{"formula": "SiGe5P8", "sg": "Cc", "xc": "GGA-PBEsol", "remark": "doubtful", "mean electronic relative permittivity": 19.05, "long-wavelength refractive index (mean over directions)": 4.365}
{"formula": "CrFeB2", "sg": "Amm2", "xc": "SCAN", "density of states within about 0.2 eV of the Fermi level [states/eV per atom]": 0.342, "mean Fermi velocity [10⁵ m/s]": 3.551, "spin polarisation near the Fermi level [%]": -22.08, "largest spin moment on one atom [μB]": 2.010}
{"formula": "Sr2PbSiCl2", "sg": "C2/c", "xc": "PET-MAD-S 1.6 (machine-learned potential)", "formation energy [eV/atom]": -1.46}
{"formula": "InCdCuS3", "sg": "Cm", "xc": "r²SCAN", "theoretical band gap [eV]": 0.25}
{"formula": "HfSn2GeN4", "sg": "Cm", "case": "+3% [010] uniaxial strain", "xc": "r²SCAN", "remark": "without LO-TO splitting", "highest zone-center phonon [cm-1]": 762}
{"formula": "ZnNaK2F6", "sg": "I4/m", "xc": "HSE", "volume [Å³/atom]": 14.6}
{"formula": "Ti2CuAg3", "sg": "P-6m2", "case": "-1.5% biaxial strain in the (11-20) plane", "xc": "HSE03", "theoretical band gap [eV]": 0.00}
{"formula": "delafossite AgAlO2", "sg": "R-3m", "case": "+1.5% biaxial strain in the (10-10) plane", "xc": "r²SCAN", "lattice constant a [Å]": 2.875, "lattice constant c [Å]": 18.66, "density [g/cm³]": 6.157, "mean distance to the nearest neighbour [Å]": 1.969, "shortest distance from Ag to its first shell of neighbours [Å]": 2.145, "longest distance from Ag to its first shell of neighbours [Å]": 2.145, "experimental value": "unstrained AgAlO2 (R-3m): a = 2.89, c = 18.27 Å"}
{"formula": "TiSc2Mg", "sg": "P4/mmm", "xc": "LDA", "remark": "without LO-TO splitting", "highest zone-center phonon [cm-1]": 264}
{"formula": "YAgCs2Cl6", "sg": "Fm-3m", "case": "using the Cs2AgSbCl6 cell parameters", "xc": "r²SCAN", "theoretical band gap [eV]": 4.41}
{"formula": "NiCuAl2", "sg": "I-4m2", "xc": "HSEsol", "density of states within about 0.2 eV of the Fermi level [states/eV per atom]": 0.259, "mean Fermi velocity [10⁵ m/s]": 8.836}
{"formula": "SnMn4Y2Si3", "sg": "Amm2", "xc": "PET-OMat-S (machine-learned potential)", "volume [Å³/atom]": 16.9}